DFT results

Crystal; Space group; System; Method; Remark; Result
Lu-Ta co-doped m-HfO2 (P21/c), 3.12 cat% Lu and 3.12 cat% Ta; -; stress-free, Hf30LuTaO64 SQS supercell, one configuration; r2SCAN+rVV10; -; "mean Bader charge on Lu atoms 2.21 e; mean Bader charge on Hf atoms 2.72 e; mean Bader charge on Ta atoms 3.04 e; mean Bader charge on O atoms -1.36 e"
substitutional Pt atom in the top layer of Ru(0001); -; -; r2SCAN+rVV10 on rescaled rev-vdW-DF2 geometries; the same calculation in rev-vdW-DF2 missed its lab check on pure metals; "substitution energy of Pt for Ru relative to bulk Pt and bulk Ru -0.69 eV; impurity segregation energy, E(this site) − E(same site type 4.2 Å deep) -0.60 eV"
the reaction OH* → H* + O* on Si-terminated NiSi2(111); -; -; harmonic transition-state theory on RPBE//rev-vdW-DF2; -; "log10 k_fwd (s⁻¹) at 200 °C -3.3; log10 k_fwd (s⁻¹) at 300 °C -0.6; log10 k_fwd (s⁻¹) at 400 °C 1.4; log10 of the reverse reaction rate per site in s⁻¹ at unit coverages and 300 °C 5.5"
(Ca, Ta)-codoped w-GaN with Ca on 25% and Ta on 12.5% of cation sites; -; zero external stress, random alloy modelled by one Ga30Ca12Ta6N48 SQS, no domain walls; r2SCAN+rVV10; "this method missed its lab check; functionals disagree widely"; "piezoelectric strain constant d33 6.3 pm/V; thin-film piezoelectric coefficient d33,f along c, substrate-clamped 1.76 pm/V"
2H-WS2; P63/mmc; Cu_{i} defect, each chemical potential set to the energy per atom of the pure element; rev-vdW-DF2 with HSE06 band edges; "a lower state may be missing; not checked against measurements"; "formation energy with the Fermi level at midgap 1.35 eV; preferred defect charge q with the electron chemical potential at mid-gap 1 e"
adsorbed cyclo-C(CH3)(O)CHCHCHCH on the (111) surface of platinum; -; -; optB88-vdW//rev-vdW-DF2; the same calculation in rev-vdW-DF2 missed its lab check; formation energy relative to CH4(g), H2O(g) and H2(g) 5.65 eV
the reaction CHCC* → CH* + C2* on Si-terminated CoSi2(111); -; -; harmonic transition-state theory on rev-vdW-DF2; this method missed its lab check on barriers; "log10 k_fwd (s⁻¹) at 200 °C -0.6; log10 k_fwd (s⁻¹) at 300 °C 1.9; log10 k_fwd (s⁻¹) at 400 °C 3.6; log10 of the reverse reaction rate per site in s⁻¹ at unit coverages and 300 °C 9.4"
unsupported 8-cation-layer ZrO2 (112) slab cleaved from the tetragonal P42/nmc phase; -; indices based on a 3.6 × 3.6 × 5.2 Å unit cell, F substituted for 2 O per 37 Å² on each face, 2 F per O removed; r2SCAN+rVV10; not checked against measurements; "mean nearest-neighbor cation–anion distance in cation layer 1 from the surface (two-face average) 2.029 Å; mean nearest-neighbor cation–anion distance in cation layer 2 from the surface (two-face average) 2.151 Å; mean nearest-neighbor cation–anion distance in cation layer 3 from the surface (two-face average) 2.133 Å; mean nearest-neighbor cation–anion distance in cation layer 4 from the surface (two-face average) 2.143 Å"
the reaction SiO* → O* + Si* on Mo(110) precovered with 16.9 Si per nm²; -; 1.12 nm² cell; harmonic transition-state theory on rev-vdW-DF2; "this method missed its lab check on clean surfaces' barriers; the barrier may be too high, as the path starts above the reactants' lowest state"; "log10 k_fwd (s⁻¹) at 200 °C 6.3; log10 k_fwd (s⁻¹) at 300 °C 7.4; log10 k_fwd (s⁻¹) at 400 °C 8.2; log10 of the reaction probability per incident gas molecule at 300 °C 0.0"
Si–Ge bond cleavage in SiH(OH)2-GeH3 (a cluster model of SiGe) by OH⁻ in aqueous solution; -; with 3 extra explicit water molecules and 1 M etchant, via an associative route; ωB97M-V/SMD//B3LYP-D4; "this method missed its lab check; in ωB97M-V/SMD it lies below a neighboring minimum, so is no barrier from that side"; Gibbs energy of the Si–Ge cleavage transition state (TS2) at 25 °C measured from the reactants at infinite separation 0.6 kJ mol⁻¹
free pair of neutral arsenic and rhenium atoms; -; zero of energy at infinitely separated atoms, lowest electronic state obtained; scalar-relativistic r2SCAN; not checked against measurements; "interaction energy ΔE_int at 0.35 Å 8506.7 eV; interaction energy ΔE_int at 0.4 Å 5791.5 eV; interaction energy ΔE_int at 0.45 Å 4078.4 eV; interaction energy ΔE_int at 0.5 Å 2929.3 eV; interaction energy ΔE_int at 0.6 Å 1532.3 eV; interaction energy ΔE_int at 0.7 Å 844.2 eV"
InGaZnO4 with an amorphous structure; -; metal atom (of those within 4 Å) whose 1s level changes most at interstitial H (charge +1); LAK ΔSCF on r2SCAN geometries; "not checked against measurements; a learned potential made the glass; without the cell's charged background, about 0.2 eV higher per unit of positive charge; some sites include a lasting rearrangement of the glass"; "mean shift in Ga 2p core-electron binding energy (ΔCEBE) across 25 sites where the atom is gallium, measured from that element's average in the defect-free film 0.30 eV; minimum Ga 2p core-level shift (CLS) across 25 Ga sites, referenced to the mean Ga binding energy in the defect-free film -0.15 eV; Ga 2p BE shift vs. the defect-free film's Ga mean (highest of 25 sites occupied by Ga) 0.66 eV; ΔEB(Ga 2p) relative to the Ga average in the defect-free film (mean of the 17 sites coordinated to 4 O) 0.33 eV; ΔEB(Ga 2p) relative to the Ga average in the defect-free film (mean of the 8 sites coordinated to 5 O) 0.23 eV; mean shift in In 3d core-electron binding energy (ΔCEBE) across 11 sites where the atom is indium, measured from that element's average in the defect-free film 0.21 eV"
elementary step CH3C(O)CC(CH3)O* → CH3CCC(CH3)O* + O* at the Al/Ni-terminated (110) surface of NiAl; -; -; r2SCAN+rVV10//rev-vdW-DF2; the same calculation in rev-vdW-DF2 missed its lab check; forward activation barrier from the adsorbed reactant 0.66 eV
SiC; F-43m; Pb on Si's site at the extrinsic stacking fault on (111), charge 0; PBEsol on r2SCAN geometries; not checked against measurements; "E_seg at the site nearest the fault plane, negative for binding 0.056 eV; segregation energy at the lowest-energy site near the fault (negative = bound) -0.042 eV"
aqueous [Fe(NH3)2(OH)(H2O)3]²⁺; -; octahedral, sextet; B3LYP-D4/C-PCM with no outer waters; -; "length of the Fe–ammine bond 2.129 Å; Fe–OH distance 1.837 Å; shortest iron–water bond length 2.142 Å; longest Fe–OH2 bond length 2.180 Å"
decomposition of adsorbed Al(CH3)3F to adsorbed Al(CH3)2F and adsorbed CH3 on Al/Ir-terminated IrAl(110); -; -; harmonic transition-state theory on optB88-vdW//rev-vdW-DF2; "the same calculation in rev-vdW-DF2 missed its lab check on barriers; no saddle was found on the path"; log10 of the reverse reaction rate per site in s⁻¹ at unit coverages and 300 °C 7.1